Computed values

According to PET-OMAD-S (machine-learned potential), Li2AuPtCd4 (R3m) has a lowest optical-branch frequency at the BZ center (negative for an imaginary mode) of 46.89 1/cm.